Computed values

Within r2SCAN+rVV10, the reaction triazole → C2H3N3* (with its ring open; triazole = 1,2,4-triazole) on bare Cu(111) (0.88 nm² cell) is found to have a N-N distance at the transition state (a bond that the reaction breaks) of 1.88 Å and a lower bound on the transition state's imaginary frequency of 810 cm-1.